DFT results

DFT-r2SCAN gives a sheet of As4P3I3 (remark: doubtful) an electron affinity of 5.20 eV.
DFT-r2SCAN gives a 2D form of GeSb₂Se₄ (remark: doubtful) an electron affinity of 4.67 eV.
PET-MAD-S 1.6 (machine-learned potential) predicts that a sheet of Sb2Te3 (+0.5% biaxial strain in its plane) (remark: without LO-TO splitting) has a top optical phonon of 178 cm-1.
DFT-r2SCAN gives CoAg₂Cu in Pmm2 (at 12 GPa) a density of states within about 0.2 eV of the Fermi level of 0.377 states/eV per atom, a mean Fermi velocity of 5.793 10⁵ m/s, a spin polarisation near the Fermi level of -33.63 % and a largest spin moment on one atom of 1.955 μB.
DFT-PBE predicts that AgLiClBr in P3m1 (+3% biaxial strain in the (10-10) plane) has a lowest optical phonon at the zone centre (negative if imaginary) of 40.89 cm⁻¹.
DFT (LDA) predicts that CSi₂O₆ in C2 has a mean electron mass of 0.54 m_e.
DFT-PBEsol gives a 2D form of SnO (remark: doubtful) a mean electron mass of 0.41 m_e.
SevenNet-l3i5 (machine-learned potential) gives ordered Sn₀.₅Ge₀.₅ in Pmm2 (-2% uniaxial strain along [010]) a volume of 29.0 Å³/atom.